[r2SCANh] orthorhombic CdZnO2 (cadmium zinc oxide) (space group No. 26): calculated bandgap energy = 1.25 eV
[DFT (LDA)] tetragonal Ag2ZnBr4 (silver zinc bromide) (space group No. 82): calculated bandgap energy = 1.61 eV
[MS-B86bl] rhombohedral ZnO (zinc oxide) (space group No. 160): calculated bandgap energy = 0.88 eV; vs experiment: ZnO (hexagonal): band gap = 3.3 eV (298 K, direct, approximate)
[MS-PBEl] monoclinic AlLiO8Te2 (space group No. 12), lattice parameters set to LiAlSe2O8 values: calculated bandgap energy = 2.04 eV
[HISS] orthorhombic Sc2Ni2Zn intermetallic (space group No. 71): calculated bandgap energy = 0.00 eV
[DFT-HSE06] trigonal Ag3AuSn2 intermetallic (space group No. 164), lattice parameters set to Pd3AuSn2 values: calculated bandgap energy = 0.00 eV
[B3PW91] orthorhombic PbCdSn2Se4 (lead cadmium tin selenide) (space group No. 47) (remark: doubtful): calculated bandgap energy = 0.43 eV
[DFT-HSE06] cubic Nb6PdPt intermetallic (space group No. 200): calculated bandgap energy = 0.00 eV
[DFT-HSE06] monoclinic Ga2Se3, +1.6% (001) biaxial strain, out-of-plane dimension fixed: calculated bandgap energy = 2.05 eV; vs experiment: unstrained Ga2Se3 (β, Cc): band gap = 1.96 eV (300 K, indirect, electroabsorption)
[TPSSh] rhombohedral Cd3Hg2S4Se (space group No. 160): calculated bandgap energy = 0.63 eV
[DFT-HSE06] monoclinic HInOS (space group No. 11): calculated bandgap energy = 2.57 eV
[GW (G0W0@r2SCAN)] tetragonal Al2As3In2P (space group No. 115): calculated bandgap energy = 1.77 eV